With PET-OMat-S (machine-learned potential), we obtain for HfCr2N3 in I4/mmm a formation energy per atom of -0.89 eV per atom. With PET-OMAD-S (machine-learned potential), we obtain for ordered Sn0.2Si0.3Ge0.5 in R3m a formation energy per atom of 0.07 eV per atom. With MACE-MPA-0 (machine-learned potential), we obtain for Cd2MgPb in P63/mmc (remark: doubtful: it relaxed to a cell whose proportions differ from the given one's by over 8%) a formation energy per atom of 0.11 eV per atom. With r²SCAN, we obtain for Pb3Hf3N8 in Imm2 a formation energy per atom of -0.39 eV per atom. With LDA, we obtain for LaIr5 in P6/mmm (remark: doubtful: it includes the strain energy of another functional's geometry) a formation energy per atom of -0.19 eV per atom. Calculations on Mg3SnGe2Si2N8 in P1 with PET-OMat-S (machine-learned potential) yield a formation energy per atom of -0.66 eV per atom. Calculations on Na2Ni2Ge2O7 in Ama2 with PBE+U yield a formation energy per atom of -1.83 eV per atom. Calculations on CaCdO2 in P4/mmm with PBE yield a formation energy per atom of -1.67 eV per atom. Calculations on NaFeSn2O6 in C2/c with r²SCAN (remark: not the ground state) yield a formation energy per atom of -1.72 eV per atom. With vdW-DF, we obtain for Li5Sn7 in I4mm a formation energy per atom of -0.15 eV per atom. With r²SCAN, we obtain for Al2GaP2As in P3m1 (remark: doubtful: it includes the strain energy of another functional's geometry) a formation energy per atom of -0.64 eV per atom. With LDA, we obtain for Si4C3Ge in R3m a formation energy per atom of 0.07 eV per atom. With SCAN, we obtain for HgZn5S4Se2 in Cm (remark: doubtful: it includes the strain energy of another functional's geometry) a formation energy per atom of -0.75 eV per atom. With SevenNet-l3i5 (machine-learned potential), we obtain for Li4TiS3O in Cmc21 a formation energy per atom of -1.55 eV per atom. Calculations on ErNi4P2 in P42/mnm with PBE yield a formation energy per atom of -0.84 eV per atom. With PET-OMat-S (machine-learned potential), we obtain for Ta3Cr3Ga2 in Pmm2 a formation energy per atom of 0.03 eV per atom. With SevenNet-l3i5 (machine-learned potential), we obtain for ordered PbGe0.5Si0.5O4 in C2/m a formation energy per atom of -1.32 eV per atom. Calculations on strontium hafnate in Cmcm with MACE-MPA-0+D3(BJ) (machine-learned potential) yield a formation energy per atom of -3.65 eV per atom. Experiment gives SrHfO3 (Pnma) a formation enthalpy of -426.26 kcal/mol, or -3.6969 eV/atom (298 K). Calculations on Li2ZnTiH8 in P-1 with PET-OMat-S (machine-learned potential) (remark: doubtful: it relaxed to a cell whose proportions differ from the given one's by over 8%) yield a formation energy per atom of -0.18 eV per atom. Calculations on CaSc2ZrO6 in R32 with PBEsol yield a formation energy per atom of -3.35 eV per atom. With PET-OMat-S (machine-learned potential), we obtain for Pt4B3 in C2/c a formation energy per atom of -0.09 eV per atom. Calculations on TaWMoP3 in Cm with LAK (remark: doubtful: it includes the strain energy of another functional's geometry) yield a formation energy per atom of -0.61 eV per atom. Calculations on MoReS6 in P4/m with SevenNet-l3i5 (machine-learned potential) yield a formation energy per atom of -0.06 eV per atom. Calculations on CrTi4NbN6 in P-3m1 with PBEsol yield a formation energy per atom of -1.60 eV per atom.